First-principles data

When InGa2N3 in No. 9 is calculated with r²SCANh, of the electrons alone, at long wavelengths, the birefringence magnitude is 0.015 and the index of refraction (n) is 2.427.
We ran r²SCANh, of the electrons alone, at long wavelengths on zircon-type TaBO4 and found that its birefringence magnitude is 0.012 and its index of refraction (n) is 2.136.
We ran HSEsol, of the electrons alone, at long wavelengths on Li2Ti3Pd2AuIn3 in No. 156 and found that its birefringence magnitude is 0.067 and its index of refraction (n) is 4.758.
When MgGaAlGeAs4 in No. 82 is calculated with r²SCANh, of the electrons alone, at long wavelengths, the birefringence magnitude is 0.053 and the index of refraction (n) is 3.056.
When LiGaSi2As4 in I-4 is calculated with r²SCANh, of the electrons alone, at long wavelengths, the birefringence magnitude is 0.022 and the index of refraction (n) is 3.129.
When AlRe3O12 in No. 161 is calculated with r²SCANh, of the electrons alone, at long wavelengths, the birefringence magnitude is 0.030 and the index of refraction (n) is 1.618.
We ran r²SCAN, of the electrons alone, at long wavelengths on Sr2Zr7O16 in No. 2 and found that its birefringence magnitude is 0.032 and its index of refraction (n) is 2.140.
When Li2HfWN4 in No. 7 is calculated with r²SCAN, of the electrons alone, at long wavelengths, the birefringence magnitude is 0.228 and the index of refraction (n) is 2.500.
We ran r²SCAN, of the electrons alone, at long wavelengths on ordered MgIn1.5Al0.5O4 in No. 12 and found that its birefringence magnitude is 0.049 and its index of refraction (n) is 1.945.
When InSb2Se4Cl in No. 12 is calculated with r²SCAN, of the electrons alone, at long wavelengths, the birefringence magnitude is 0.570 and the index of refraction (n) is 3.271.
When ZrNbO3N in No. 14 is calculated with HSE06, of the electrons alone, at long wavelengths, the birefringence magnitude is 0.170 and the index of refraction (n) is 2.553.
We ran PBE0, of the electrons alone, at long wavelengths on RbSc2TaO6 in No. 148 and found that its birefringence magnitude is 0.332 and its index of refraction (n) is 1.723.
We ran r²SCAN, of the electrons alone, at long wavelengths on BeAl2SiN4 in No. 7 and found that its birefringence magnitude is 0.040 and its index of refraction (n) is 2.056.
We ran PBE0, of the electrons alone, at long wavelengths on HfO2 in No. 12 and found that its birefringence magnitude is 0.177 and its index of refraction (n) is 1.977. In experiments on HfO2 (phase not stated), the refractive index is 1.95 (infrared).
We ran r²SCAN, of the electrons alone, at long wavelengths on ordered Ba0.75Sr0.25ZrO3 in No. 63 and found that its birefringence magnitude is 0.013 and its index of refraction (n) is 2.105.
When Gd2AlSbO7 in Imma is calculated with HSE06, on the structure from r²SCAN, of the electrons alone, at long wavelengths, the birefringence magnitude is 0.038 and the index of refraction (n) is 1.963.
When BaLa4Ti4O15 in No. 147 is calculated with r²SCAN, of the electrons alone, at long wavelengths, the birefringence magnitude is 0.189 and the index of refraction (n) is 2.291.
We ran r²SCAN, of the electrons alone, at long wavelengths on ThZr2GeO8 in No. 8 and found that its birefringence magnitude is 0.095 and its index of refraction (n) is 2.131.
When MgGa4Al7Nb3O24 in Cm is calculated with r²SCAN, of the electrons alone, at long wavelengths, the birefringence magnitude is 0.432 and the index of refraction (n) is 2.004.
We ran r²SCAN, of the electrons alone, at long wavelengths on Si16C17 in No. 157 and found that its birefringence magnitude is 0.036 and its index of refraction (n) is 2.581.
When AlMo(BO3)2 in R-3 is calculated with HSE06, on the structure from r²SCAN+U, of the electrons alone, at long wavelengths, the birefringence magnitude is 0.098 and the index of refraction (n) is 1.882.
We ran r²SCANh, of the electrons alone, at long wavelengths on LiAlTiO4 in No. 74 and found that its birefringence magnitude is 0.308 and its index of refraction (n) is 1.936.
We ran PBEsol+U, on the structure from r²SCAN+rVV10, of the electrons alone, at long wavelengths on Bi2VTe4 in R-3m and found that its birefringence magnitude is 0.805 and its index of refraction (n) is 4.606.
When ThWO5 in No. 2 is calculated with r²SCANh, of the electrons alone, at long wavelengths, the birefringence magnitude is 0.180 and the index of refraction (n) is 2.133.